Calculated properties

At the PBEsol level, potassium metatantalate (KTaO3) (No. 221) (ε_biax = -1.6% in the (001) plane) shows an E(ε) − E(0) of 11.29 meV atom⁻¹ and a mean in-plane stress σ∥ (positive = tensile) of -8.906 GPa.
At the SevenNet-l3i5 (machine-learned potential) level, intermetallic AgAuNi4Sn4 (No. 6) (+2.4% strain along the [010] axis, no transverse cell relaxation) shows an E(ε) − E(0) of 3.929 meV atom⁻¹ and a uniaxial stress (tension positive) of 2.939 GPa.
According to PBEsol, intermetallic RhCuAl4 (No. 97) (uniaxial strain ε = +2% along [001]) (remark: doubtful) has an E(ε) − E(0) of 3.156 meV atom⁻¹.
According to PET-OMat-S (machine-learned potential), Sc5In2N7 (I4/mmm) (+1.5% uniaxial strain along [001], other dimensions held) has an E(ε) − E(0) of 2.295 meV atom⁻¹ and a uniaxial stress (tension positive) of 4.013 GPa.
According to Stillinger-Weber (force field), Zn3S2Se (No. 156) ((0001) plane strained biaxially by +4.5%, remaining dimensions unchanged) has an E(ε) − E(0) of 46.97 meV atom⁻¹ and a mean in-plane stress σ∥ (positive = tensile) of 7.545 GPa.
According to MACE-MPA-0 (machine-learned potential), WMoN2 (R3) (+2.4% biaxial strain in the (11-20) plane, other dimensions held) has an E(ε) − E(0) of 34.55 meV atom⁻¹ and a mean in-plane stress σ∥ (positive = tensile) of 21.36 GPa.
At the MACE-MPA-0 (machine-learned potential) level, the tungsten titanium silicide WTiSi2 (No. 26) (uniaxial strain ε = +1% along [001]) (remark: doubtful: it relaxed to a cell whose proportions differ from the given one's by over 8%) shows an E(ε) − E(0) of 0.507 meV atom⁻¹ and a uniaxial stress (tension positive) of 1.179 GPa.
According to r²SCAN+rVV10, WSTe (No. 160) ((0001) plane strained biaxially by +1%, remaining dimensions unchanged) has an E(ε) − E(0) of 2.943 meV atom⁻¹ and a mean in-plane stress σ∥ (positive = tensile) of 2.209 GPa.
At the PET-OMat-S+D3(BJ) (machine-learned potential) level, fluorite cadmium difluoride (No. 225) (ε_biax = +2.4% in the (111) plane) shows an E(ε) − E(0) of 4.098 meV atom⁻¹ and a mean in-plane stress σ∥ (positive = tensile) of 2.043 GPa.
According to PET-MAD-S 1.6 (machine-learned potential), the nickel gallium antimonide Ni2GaSb (No. 31) (ε_biax = +3.6% in the (001) plane) has an E(ε) − E(0) of 9.545 meV atom⁻¹ and a mean in-plane stress σ∥ (positive = tensile) of 2.226 GPa.
According to SevenNet-0 (machine-learned potential), β-trisilicon tetranitride (uniaxial strain ε = +2% along [0001]) has an E(ε) − E(0) of 5.446 meV atom⁻¹ and a uniaxial stress (tension positive) of 8.162 GPa.
According to MACE-MPA-0 (machine-learned potential), the ruthenium cobalt silicide RuCo2Si6 (No. 164) (ε_biax = +2% in the (11-20) plane) has an E(ε) − E(0) of 6.523 meV atom⁻¹ and a mean in-plane stress σ∥ (positive = tensile) of 3.675 GPa.